DFT results

Within ωB97X-D3(BJ), gaseous SnCl4(SMe2)⁻ (doublet, anion of: tetrachloro(dimethyl sulfide)tin) is found to have a highest Hirshfeld spin population on one Cl atom of 0.19 and a Hirshfeld spin population on the dimethyl sulfide ligand of 0.07.
Within ωB97X-D3(BJ), gaseous InCl2(OSiH3)⁺ (doublet, cation of: dichloro(siloxo)indium) (remark: the ion is at best metastable) is found to have a highest Hirshfeld spin population on one Cl atom of 0.36 and a Hirshfeld spin population on the siloxo ligand of 0.62.
gaseous SnCl3(StBu)⁻ (doublet, anion of: (tert-butanethiolato)trichlorotin) was studied in ωB97X-D3(BJ), where its highest Hirshfeld spin population on one Cl atom equals 0.20 and its Hirshfeld spin population on the tert-butanethiolato ligand equals 0.11.
Within ωB97X-D3(BJ), gaseous MoCl5(SMe2)⁻ (triplet, anion of: pentachloro(dimethyl sulfide)molybdenum) is found to have a highest Hirshfeld spin population on one Cl atom of 0.10 and a Hirshfeld spin population on the dimethyl sulfide ligand of 0.02.